crystal  symmetry  case  functional  lattice thermal conductivity [W/(m K)]  isotopically pure lattice thermal conductivity [W/(m K)]  lattice thermal conductivity in 100 nm grains [W/(m K)]  lattice thermal diffusivity [mm²/s]  isochoric heat capacity [MJ/(m³ K)]  heat capacity weighted anharmonic linewidth percent of frequency
hexagonal Ba<sub>3</sub>Rh<sub>2</sub>MoO<sub>9</sub>  P6<sub>3</sub>/mmc, no. 194  at 600 K  r2SCAN meta-GGA  2.4  2.4  2.1  0.84  2.87  3.0
LiZrNiGa  F-43m  at 600 K  r2SCAN meta-GGA  9.5  10  7.5  3.3  2.86  0.79